Calculated properties

When vacancy-compensated Sn-doped rocksalt ZnO (Sn on 4.17% and vacancies on 4.17% of all cation sites) (zero stress, one Zn44Sn2O48 special quasirandom structure (SQS)) is calculated with r²SCAN+rVV10, the effective coordination number of Zn is 5.9, the mean bond length of Zn is 2.124 Å, the effective coordination number of Sn is 6.0, the mean bond length of Sn is 2.065 Å, the effective coordination number of O is 5.7 and the mean bond length of O is 2.122 Å.